Computed values

Crystal; Symmetry; System; Method; Remark; Result
Y6N5F; C2/m; (010) surface plane, 15.5 Å thick film; optPBE-vdW; doubtful: it includes the strain energy of another functional's geometry; surface formation energy 2.53 J m⁻²
V3B2; P4/mbm; La atom occupying a vanadium lattice site (La_V) (12-fold site), 1/18 substitution; PBEsol; -; D(E) averaged from about 0.4 eV below to about 0.4 eV above EF 0.409 states/eV per atom
VPd14Ga; P4/mmm; neutral Pd-site vacancy (v_Pd) (site 3 of 5), 32-atom host supercell, chemical potentials taken from the elemental phases; r²SCAN+D3(BJ)-ATM; -; defect formation enthalpy ΔHf 1.49 eV
CaTi2O4-type magnesium aluminum oxide; -; P atom occupying a Mg lattice site (P_Mg), 1/10 substitution; evGW0@r²SCAN; -; "computed largest energy gap near the Fermi level 4.109 eV; computed energy gap between occupied and unoccupied states 4.109 eV"
InFeF3; Pm-3m; -; r2SCAN; -; a 4.152 Å
ZrAuCu; -; film with its surfaces parallel to the (100) planes, ca. 8 Å thick, outermost gold exchanged for platinum; r2SCAN; doubtful; WF 3.99 eV
RuAl12; Im-3; -; PBEsol; -; "D(E) averaged from about 0.4 eV below to about 0.4 eV above EF 0.281 states/eV per atom; polycrystalline shear modulus in the Voigt-Reuss-Hill approximation 63.38 GPa; isotropic Young's modulus in the Voigt–Reuss–Hill (VRH) scheme 157.0 GPa; c11 180.6 GPa; c12 60.03 GPa; c44 65.55 GPa"
PtPd8As2; C2/m; (110) surface plane, 7.7 Å thick film; HSE06; -; WF 4.67 eV
PtNiSi; P4/nmm; -; HSE03; -; D(E) averaged from about 0.4 eV below to about 0.4 eV above EF 0.110 states/eV per atom
P4N3Cl11; R3; As substituting for N, 1 in 6; HSE06; doubtful: two programs disagree under PBEsol; lattice constant c 16.63 Å
Ac2S2Te; P-3m1; (11-20) surface, 9.7 Å film; HISS; doubtful: it includes the strain energy of another functional's geometry; surface formation energy 0.69 J m⁻²
Ag2Rh2Pt5; Imm2; -; mBEEF; -; "D(E) averaged from about 0.4 eV below to about 0.4 eV above EF 1.316 states/eV per atom; E_mix (ref. Rh4Pt5 and Ag4Pt5, both I4/mmm) 89.27 meV per atom"
CaMnCl4; P2/m; freestanding sheet, 2L; r2SCAN; -; highest spin magnetic moment among all atomic sites 4.581 μB
zirconium(IV) sulfide; R-3m; freestanding sheet, 5L; MS2; -; electron effective mass 0.52 m₀
CsPbBiCl6; P312; -; optPBE-vdW; -; electron effective mass 0.81 m₀
Mn3Sn2S2; R-3m; neutral Mn-site vacancy (V_Mn), cell size N_atoms = 28; r2SCAN; doubtful: the moment doesn't fit the electron count, so bands are partly filled on this k-mesh; "total spin moment ms of the cell 25.19 μB; highest spin magnetic moment among all atomic sites 2.635 μB"
Y2Co5Ni5; Pmmm; Pt atom occupying a Ni lattice site (Pt_Ni) (next to 4 Co and 4 Ni), 1/10 substitution; r2SCAN; -; "a 4.016 Å; lattice parameter b 4.726 Å; lattice constant c 8.771 Å; average distance from the dopant site to its 8 nearest neighbors 2.587 Å; relative change in volume per atom 1.918 %"
perovskite YGaO3; Pnma; Cd atom occupying a Ga lattice site (Cd_Ga), 1/8 substitution; HSE06; -; "computed largest energy gap near the Fermi level 4.272 eV; computed energy gap between occupied and unoccupied states 0.659 eV; total spin moment ms of the cell 1 μB; highest spin magnetic moment among all atomic sites 0.223 μB"
plutonium diantimonide; Cmce; (110) surface plane, 6.5 Å thick film; PBEsol; -; total magnetic moment per atom 1.68 Bohr magnetons per atom
SrZnC2O6; R-3; S atom occupying an O lattice site (S_O), 16.7% S substitution; HSE06; -; "computed largest energy gap near the Fermi level 4.530 eV; computed energy gap between occupied and unoccupied states 4.530 eV"
pyrite-type magnesium ditelluride; Pa-3; -; r2SCAN; -; computed energy gap 1.39 eV
FePtO3; Cmmm; -; r²SCAN-L; doubtful; "D(E) averaged from about 0.4 eV below to about 0.4 eV above EF 0.427 states/eV per atom; spin polarization near EF -84.48 %"
HfTaAu; P4/nmm; (100) surface plane, 10.3 Å thick film; HSE06; -; WF 3.84 eV
gupeiite (triiron silicide); -; -; PBEsol+DMFT; -; "max. long-lived d moment (PM state) 2.359 μB; largest equal-time local magnetic moment of any d shell 2.619 μB"